Calculations on the adsorbed product of the step O-H* + SiH(NMe2)3 → O-SiH(NMe2)2* + HNMe2 on chlorinated α-Al₂O₃(0001) (5.1 terminal Cl/nm², 5.1 bridging OH/nm²) (adsorbed at an areal density of 0.73/nm²) with r2SCAN on r2SCAN+rVV10 geometries (remark: the product may have lower forms) yield an adsorption-induced vacuum level shift ΔE_vac (relative to the surface without adsorbate) of -1.21 eV.

With r2SCAN on r2SCAN+rVV10 geometries, we obtain for the adsorbed product of the step O-H* + TiCl4 → O-TiCl3* + HCl on ZnO(101̄0) (wurtzite), hydroxylated, with 3.0 terminal OH/nm², 3.0 bridging OH/nm² and 3.0 H₂O/nm² (adsorbed at an areal density of 0.75/nm²) (remark: the product may have lower forms) an adsorption-induced vacuum level shift ΔE_vac (relative to the surface without adsorbate) of 1.31 eV.